DFT results

r²SCAN ΔSCF run on ordered Hf0.5Zr0.5O2 (Pc), gold at the hafnium position (Au_Hf), polar orthorhombic phase, Hf and Zr in alternate (001) planes, charge -1, atom: Au with 4 O at 2.00 to 2.08 Å, part of the defect (remark: such values missed their lab check, which had only other elements; the frozen core may make Au's shifts too large) finished: Au 4f BE shift referenced to the gold-on-hafnium defect with charge -3 = 2.35 eV, initial-state component of the Au 4f XPS chemical shift, referenced to gold substituting for hafnium in the -3 charge state = 2.82 eV, core-hole screening contribution to the Au 4f binding-energy shift with respect to substitutional Au_Hf with charge -3 = -0.47 eV
r²SCAN ΔSCF run on Si, sulfur–gold complex (S_Si–Au_Si), charge -1, atom: Au with 3 Si at 2.34 Å and 1 S at 2.73 Å, part of the defect (remark: such values missed their lab check, which had only other elements; the reference defect: the ground state's spin is unsure; one k-point can split like atoms by about 0.3 eV; the frozen core may make Au's shifts too large; less sure, as charge may have moved towards the hole) finished: Au 4f BE shift referenced to the gold-on-silicon defect with charge -1 = -0.94 eV, core-hole screening contribution to the Au 4f binding-energy shift with respect to substitutional Au_Si with charge -1 = 0.15 eV